[r2SCAN+rVV10] SiO2(101) (α-cristobalite, OSiMe3: 2.4 nm⁻², OH: 2.4 nm⁻²), C atom (in a molecule with no bond to the surface; bonded to 2 C and N) of intact adsorbed aniline, surface concentration Γ = 0.61 nm⁻² (remark: one of several forms of this termination): shortest C-C bond distance = 1.39 Å, maximum C–C bond length = 1.40 Å, d_C-N = 1.41 Å, height above the topmost non-hydrogen atom of the adsorbate-free surface = -0.4 Å